DFT results

With r2SCAN+D4, we obtain for a neutral I-site vacancy (next to 1 Cl and 1 I) in ICl (No. 8) (32-atom cell, I-rich) (remark: doubtful: it includes the strain energy of another functional's geometry) a formation energy E_f of 1.1 eV.
With HISS, we obtain for the (100) facet of In2GaAlTe4 (No. 121) (4.1 Å film) a VBM depth below vacuum of 5.7 eV.